Simulation summary

Within PBEsol (partly with r2SCAN force constants) + T-matrix and Boltzmann transport, an aluminum substitutional in cubic diamond (carbon) (charge state +1, 2 unpaired electrons, free-carrier scattering neglected, defect concentration 1 × 10²⁰ cm⁻³) (remark: the same calculation in r2SCAN missed its lab check on dopants that give free carriers; leaves out scattering by the defect's spin or reorientation; rough, as its spin state depends on the k-points) is found to have a lattice thermal conductivity at 200 K of 1240 W/(m K), a lattice thermal conductivity at 400 K of 504 W/(m K) and a lattice thermal conductivity at 600 K of 411 W/(m K).

NH/Ru(0001) with 9.8 NH nm⁻² preadsorbed (lateral cell area: 1.02 nm²) was studied in r2SCAN+rVV10//rev-vdW-DF2 (remark: the same calculation in rev-vdW-DF2 missed its lab check on clean surfaces), where its formation energy (against NH3(g) and H2(g)) equals 0.22 eV and its change in adsorption energy from the clean surface (positive if weaker) equals 1.07 eV.

Within PBEsol, the band of the rock of CH3 bonded to N (mixed with the rock of CH3 bonded to C; the lower in wavenumber of 2 such; 7 modes per cell) at the reacting site after the step Hf(NEtMe)4 → Hf(NEtMe)3* + NEtMe* on bare Si(100), with buckled dimers (p(2×2)) (1.2 nm² cell) (remark: the product may have lower forms) is found to have a harmonic wavenumber (intensity-weighted mean) of 1089 cm-1.

the second intermediate for Si-N bond breaking in wet etching of silicon nitride by aqueous HF2⁻ (cluster model Si(NH2)(OH)2-NHSiH3) (3 further explicit waters, etchant at 1 mol/L, associative path; at this point: adduct) was studied in ωB97M-V/SMD//B3LYP-D4, where its Si-N Wiberg bond order (bond to the leaving group) equals 0.45, its intrinsic atomic orbital charge on the central Si equals 1.87 e, its intrinsic atomic orbital charge on the leaving N equals -0.95 e and its Si-F Wiberg bond order (new bond) equals 0.55.

a single Ru adatom on one layer of pseudomorphic Pt on W(110) was studied in transition-state theory on RPBE with r2SCAN+rVV10's prefactor (remark: not checked against measurements; the added element's arrangement is assumed), where its rate per path of hopping in the easiest direction (25 °C) equals 19000 s⁻¹, its rate per path of hopping in the easiest direction (100 °C) equals 810000 s⁻¹, its rate per path of hopping in the easiest direction (250 °C) equals 5.8e+07 s⁻¹ and its rate per path of hopping in the easiest direction (400 °C) equals 6.2e+08 s⁻¹.

Within ωB97M-V//r2SCAN+rVV10, the etch step *Hf + *OH + HI(g) → *Hf-I + H2O(g) (HI turning OH into H2O) on aminated m-HfO2(001) with 3.8 bridging NH2 and 3.8 bridging OH per nm² (A = 1.06 nm² per surface cell) (remark: not checked against measurements; the surface is metastable, as it has a lower form) is found to have an adsorption energy before reaction (negative if bound) of -0.31 eV.

Within one-shot HSE06 on r2SCAN+rVV10 orbitals and geometries, a T-phase (P42/nmc) ZrO2 (001) film with 4 layers of metal ions and vacuum on both sides (indices in the a, b, c = 3.6, 3.6, 5.2 Å setting, adsorbate-free) (remark: not checked against measurements; the k-mesh can miss a band edge) is found to have an ionisation energy (mean of both faces) of 8.37 eV, an electron affinity (mean of both faces) of 3.21 eV and a calculated band gap (counting any surface states) of 5.2 eV.

tantalum dihydride (Fm-3m) was studied in PBEsol, where its lattice constant a equals 4.493 Å.

the Ni⁻ + CO channel in DEA to Ni(CO) in the gas phase was studied in ωB97M-V//ωB97X-D3(BJ) (remark: not checked against measurements; unsure, as CCSD(T) disagrees; the double hybrid and the other functionals disagree), where its thermochemical threshold energy at 0 K equals 0.23 eV.

Within detailed balance with unit sticking on RPBE//rev-vdW-DF2, SiH2F2 adsorbed on CsCl-type RuSi(110) with Ru/Si termination (remark: the same calculation in rev-vdW-DF2 missed its lab check on binding energies; some starts fell apart, so it may be short-lived) is found to have a log10 of the desorption rate constant in s⁻¹ (200 °C) of 7.0, a log10 of the desorption rate constant in s⁻¹ (300 °C) of 8.7 and a log10 of the desorption rate constant in s⁻¹ (400 °C) of 9.9.

Within rev-vdW-DF2, incoming H atom adsorbed on Ir(111) with 15.5 Zn per nm² already on the surface (lateral cell area: 1.03 nm²) (remark: this method missed its lab check on clean surfaces) is found to have a formation energy (against H2(g)) of 0.41 eV and a change in adsorption energy from the clean surface (positive if weaker) of 0.91 eV.

Within LAK on r2SCAN geometries, an O atom (bonded to 3 Ga; 1.85 Å from the defect) at an O vacancy (charge +2; the missing O was bonded to 3 Ga; nearest metals Ga at 2.0 Å, Ga at 2.1 Å, Ga at 2.2 Å, Ga at 2.9 Å and Ga at 3.5 Å) in amorphous In-Ga-Zn-O (In:Ga:Zn = 1:4:1) (remark: such values missed their lab check; a learned potential made the glass; includes a lasting rearrangement of the glass) is found to have a quadrupole coupling C_Q of ¹⁷O of 5.35 MHz.

Within r2SCAN+rVV10//rev-vdW-DF2, the reaction Me-amd* → CH3NC(CH3)NCH2* + H* on Al/Ni-terminated NiAl(110) (Me-amd: N,N'-dimethylacetamidinate) (remark: the same calculation in rev-vdW-DF2 missed its lab check) is found to have an activation barrier from the adsorbed reactant of 0.94 eV.

Within r2SCAN on r2SCAN+rVV10 geometries, an N atom (in C8H19HfN2; bonded to 2 C and Hf; accepting an H bond from O) of the adsorbed product of the step O-Hf(NEt2)3* → O-Hf(NEt2)(NEtCHMe)* + HNEt2 (earlier: Hf(NEt2)4 binds at O-H and loses NEt2 as HNEt2) on low-cristobalite SiO2 (101) facet terminated by single silanols at 4.9/nm² (coverage = 0.61/nm2) (remark: the product may have lower forms) is found to have a Bader charge of N (ground state) of -1.29 e, a Bader charge of N (with the core hole, counting its charge) of -1.20 e and an adsorbate's gain of Bader electrons with the core hole (which overstates the charge transfer) of 0.17.

Within r2SCAN+rVV10, a 3-layer stack of MoSe2 in AbA BcB AbA stacking (sites lettered from the bottom, anions in capitals, in an applied vertical field D/ε0, positive upward, atoms held fixed, steps are vacuum above minus below, without the applied field's own drop) (remark: not checked against measurements) is found to have an electrostatic potential step at 2 V/nm of 3343.6 mV.

the electron-attachment-induced fragmentation of vapor-phase SnHBr into SnH⁻ and neutral Br was studied in r2SCAN-D4//ωB97X-D3(BJ) (remark: not checked against measurements), where its thermochemical threshold energy at 0 K equals 2.06 eV.

H at an interstitial site in amorphous Ga-Zn oxide (Ga:Zn = 1:5 at. ratio) (5-site average, hydroxyl O surrounded by 1 Ga and 2 Zn) was studied in HSE06 (remark: a learned potential made the glass; not checked against measurements), where its lowest single-hop barrier (charge +1, the proton moves to another O) equals 0.67 eV.

a near-interfacial Si DB (three back bonds to C) with added F in a stack of SiO2 on (11-20)-face 4H-SiC (0.8 Å into the 4H-SiC from interface 2) was studied in HSE06 (remark: one site in one model), where its net spin moment (charge state 0) equals 0.00 μB, its length of the F atom's shortest bond, to Si (charge state 0) equals 1.596 Å and its intrinsic atomic orbital (IAO) charge of the F atom (charge state 0) equals -0.52 e.

Within r2SCAN-D4//ωB97X-D3(BJ), the fragmentation of gaseous AlH(OSiH3) into AlH and SiH3O⁻ upon electron capture (remark: not checked against measurements) is found to have a thermochemical threshold energy at 0 K of 1.37 eV.

Within HSE06 on r2SCAN+rVV10 geometries, the 180° domain wall on the (11-20) plane in wurtzite Al0.083Ga0.917N ((11-20) armchair IDB, one 240-site random-alloy cell) (remark: not checked against measurements) is found to have a wall energy of 370 mJ/m² and a mean barrier for the wall to move one step, held flat of 327 mJ/m².

Within r2SCAN + transition-state theory, amorphous InGaZnO4 with an O vacancy, quenched at a rate of 270 K/ps (168-atom cell, configuration 8) (remark: a learned potential made the glass; not checked against measurements; corrected for the glass's own relaxation) is found to have a log10 of the defect's diffusivity in cm²/s (charge +2, at 100 °C) of -18.8, a log10 of the defect's diffusivity in cm²/s (charge +2, at 200 °C) of -15.2, a log10 of the defect's diffusivity in cm²/s (charge +2, at 300 °C) of -12.9 and a log10 of the defect's diffusivity in cm²/s (charge +2, at 400 °C) of -11.3.

Within LC-ωPBE-D3(BJ)/SMD//B3LYP-D4, silicon–nitrogen bond rupture in a cluster model of polysilazane or hydrogen-rich nitride, SiH2(NH2)-NHSiH3, on reaction with the HF2⁻ anion in aqueous media (explicit solvation by 3 further H2O, 1 mol dm⁻³ etchant, by an associative mechanism) (remark: this method missed its lab check; probably overstates the barrier, as another protonated group would leave first; ωB97M-V's Si-N barriers are far below those from measured etch rates) is found to have a Gibbs energy barrier at 25 °C (largest rise from the reactants or any minimum reached first) of 46.3 kJ/mol and a log10 of the Eyring rate per bond in s⁻¹ (25 °C, 1 mol/L of etchant) of 4.7.

the electron-induced heterolytic cleavage AlHI2 → AlI2⁺ + H⁻ in the gas phase was studied in PBE0-D3(BJ)//ωB97X-D3(BJ) (remark: not checked against measurements), where its thermochemical threshold energy at 0 K equals 9.87 eV.

Within optB88-vdW//rev-vdW-DF2, *Ta(CH3)3Cl → *Ta(CH3)3 + *Cl on Al3Ta(110) (Al-terminated) (remark: the same calculation in rev-vdW-DF2 missed its lab check) is found to have an activation barrier from the adsorbed reactant of 0.49 eV.

An In atom (bonded to 6 O; 3.95 Å from the defect) at an O vacancy holding one H (charge +1; as H on metal; the missing O was bonded to 2 In, 1 Ga and 1 Zn; nearest metals In at 2.0 Å, In at 2.2 Å, Ga at 2.3 Å, Zn at 2.9 Å and Ga at 3.3 Å) in amorphous In-Ga-Zn-O (In:Ga:Zn = 3:1:2) was studied in r2SCAN (remark: not checked against measurements; a learned potential made the glass; without the cell's charged background, about 0.2 eV higher per unit of positive charge; with the core hole its sign may differ), where its initial-state In 1s binding-energy shift (relative to its element's mean in the defect-free film) equals 0.09 eV and its initial-state In 1s binding-energy shift (relative to the same atom without the defect) equals 0.03 eV.

a near-interface hydrogen interstitial in HfO2/SiO2/strained Si0.75Ge0.25(001) (lattice-matched in plane to Si) (6.6 Å into the Si0.75Ge0.25 from interface 4, the lower (001) face of Si0.75Ge0.25 against SiO2, bonded to 2 Si at charge +1, bonded to 1 Si at charge -1, Fermi level at the VBM of Si0.75Ge0.25, against H2 molecules) was studied in HISS (remark: one site in one model; not checked against measurements), where its formation energy (charge +1) equals 0.92 eV, its formation energy (charge 0) equals 1.79 eV and its formation energy (charge -1) equals 2.43 eV.

Within ωB97M-V/SMD//B3LYP-D4, H3PO4-assisted hydrolysis of the Si-O bond in SiF3-OB(OH)2 (a borosilicate glass cluster model) in aqueous solution (explicit solvation by 3 further H2O, 1 mol dm⁻³ etchant, by an associative mechanism) (remark: this method missed its lab check) is found to have an electronic energy of the reactant complex relative to the separated reactants of -42.7 kJ/mol, an electronic energy of the first transition state relative to the separated reactants (Si-O forms) of -38.1 kJ/mol, an electronic energy of the first intermediate relative to the separated reactants (adduct) of -47.0 kJ/mol, an electronic energy of the second transition state relative to the separated reactants (H transfer) of -41.0 kJ/mol, an electronic energy of the second intermediate relative to the separated reactants (adduct) of -55.0 kJ/mol and an electronic energy of the third transition state relative to the separated reactants (H transfer) of -29.1 kJ/mol.

LaAuCd (P-62m) (cell and coordinates from the r²SCAN meta-GGA) was studied in HSE06 + Boltzmann transport with a constant mean free path (remark: not checked against measurements), where its transverse orbital magnetoresistance Δρ/ρ (averaged over three axes, with field times mean free path at 100 T nm) equals 1.8 %, its transverse orbital magnetoresistance Δρ/ρ (averaged over three axes, with field times mean free path at 1000 T nm) equals 53 %, its longitudinal orbital magnetoresistance Δρ/ρ (averaged over three axes, with field times mean free path at 100 T nm) equals 0.79 % and its longitudinal orbital magnetoresistance Δρ/ρ (averaged over three axes, with field times mean free path at 1000 T nm) equals 16 %.

Within optB88-vdW//PBE0-D3(BJ), the gas-phase reaction Al(CH3)F2 → AlF + CH3F (remark: the same calculation in ωB97M-V missed its lab check on main-group barriers) is found to have an activation enthalpy at 298 K (one step) of 382.4 kJ/mol.

a layer of adsorbed O atoms on Si/Ti-terminated C54 TiSi2(131) (lattice parameters a < b < c) (lateral cell area: 1.11 nm²) was studied in rev-vdW-DF2 (remark: not checked against measurements; the surface itself rearranges; at best metastable in rev-vdW-DF2; may be far too high, as forms that rebuild the surface were set aside), where its mean formation energy per adsorbate (16.3 per nm², against O2(g)) equals -3.86 eV.

N-doped amorphous In-Zn-O (one N_O, In:Zn = 1:5) (on a host O site, original nearest neighbours Zn (1.98 Å), Zn (2.01 Å), In (2.16 Å) and In (2.23 Å)) was studied in HISS (remark: a learned potential made the glass; not checked against measurements, and a related check on crystals missed; one site in one model), where its transition level below conduction band (+1/-1) equals 1.04 eV and its transition level above valence band (+1/-1) equals 1.83 eV.

the gas-phase abstraction Ni(EtCp)2 + H → Ni(cyclo[C(CH2CH2)CHCHCHCH])(EtCp) + H2 was studied in transition-state theory with Eckart tunneling on PBE0-D3(BJ)//ωB97X-D3(BJ) (remark: not checked against measurements; spin-contaminated; part of the path wasn't followed, so the barrier may be higher), where its log10 of the rate constant in cm³ molecule⁻¹ s⁻¹ (100 °C, high-pressure limit) equals -15.0, its log10 of the rate constant in cm³ molecule⁻¹ s⁻¹ (200 °C, high-pressure limit) equals -14.2, its log10 of the rate constant in cm³ molecule⁻¹ s⁻¹ (300 °C, high-pressure limit) equals -13.7 and its log10 of the rate constant in cm³ molecule⁻¹ s⁻¹ (400 °C, high-pressure limit) equals -13.2.